3C-SiC (space group F-43m), Sc on C's site, charge +3, Sc relaxed off the site, like an interstitial beside a vacancy, no free-carrier scattering, 1e20 defects/cm³; HSE06 (partly with r²SCAN force constants) + T-matrix and Boltzmann transport (remark: the same calculation in r2SCAN missed its lab check on dopants that give free carriers; the defect's scattering is probably a little low; from a small supercell, whose images affect the defect strongly; rough, as an atom is too loosely held to be harmonic); average phonon-defect scattering rate at 2 THz due to force-constant changes only 5.4 ns⁻¹; average phonon-defect scattering rate at 3 THz due to force-constant changes only 3.6 ns⁻¹; average phonon-defect scattering rate at 4 THz due to force-constant changes only 9.8 ns⁻¹; average phonon-defect scattering rate at 6 THz due to force-constant changes only 110 ns⁻¹; average phonon-defect scattering rate at 8 THz due to force-constant changes only 230 ns⁻¹; average phonon-defect scattering rate at 12 THz due to force-constant changes only 180 ns⁻¹
P21/c phase of HfO2, clamped to the polar phase's (001) plane at -1% biaxial strain, in its own lowest orientation; HSE06 on r²SCAN+rVV10 geometries (remark: not checked against measurements); energy difference from the polar Pca2_1 film, E − E_film(Pca2_1) -56.5 meV per formula unit
ionizing collision of an electron with a free SiH2(OH2) molecule producing SiH(OH2) + H⁺ + 2e; B2GP-PLYP-D3(BJ)//ωB97X-D3(BJ) (remark: not checked against measurements); thermochemical threshold at 0 K 16.78 eV
quartz (silicon dioxide) (space group P3_221), Re atom occupying a Si lattice site, in its lowest form at each charge; HSE06 (remark: the supercell may bias an open shell's anisotropy; not checked against measurements); lowest principal value of the defect elastic dipole, q = +1, Fermi energy at the valence-band maximum (expansion positive) -0.9 eV; middle of the three eigenvalues of the elastic dipole P, charge state q = +1, Fermi level pinned at the VBM, P > 0 for expansion 1.6 eV; P1 in the +1 charge state for EF = Ev (elastic dipole principal values ordered P1 ≥ P2 ≥ P3, positive for dilatation of the crystal) 3.3 eV
β-Si3N4(0001) with 6.0 NH2 and 6.0 NH per nm², band of the symmetric N-H stretch of weakly hydrogen-bonded NH2 bonded to Si (2 modes per cell) at the reacting site after the step N-MoF5* + N2H4 → N-MoF4(NHNH2)* + HF (earlier: MoF6 binds at N-H and loses F as HF; one surface proton had also moved), 1.5 nm² cell; r²SCAN+rVV10 (remark: such values missed their lab check in r2SCAN+rVV10; the product may have lower forms); intensity-weighted mean harmonic frequency 3500 1/cm; harmonic wavenumber after deuteration (H → D) 2530 1/cm
amorphous InGaZnO4, Zn atom (bonded to 4 O at 1.95 to 2.01 Å), defect-free, quenched sample 7; HSE06 on r²SCAN geometries (remark: such values missed their lab check; a learned potential made the glass); C_Q(⁶⁷Zn) 20.8 MHz
the gas-phase dissociative ionization e⁻ + SbO2F → SbO2 + F⁺ + 2 e⁻; ωB97M-V//ωB97X-D3(BJ) (remark: not checked against measurements); thermochemical threshold at 0 K 20.99 eV
a stack of MoS2, MoS2 and WS2 (bottom to top) in AbA BaB CbC stacking, sites lettered from the bottom, anions in capitals, strained to a common lattice; r²SCAN+rVV10 (remark: not checked against measurements); unit cell length a 3.172 angstrom; in-plane biaxial strain of the MoS2 layer 0.02 %; in-plane biaxial strain of the WS2 layer -0.04 %; interlayer binding energy per unit area per interface 22.10 meV/Å²; potential step (top vacuum minus bottom vacuum) 86.7 mV; P_2D (out of plane, positive upward) 0.768 pC/m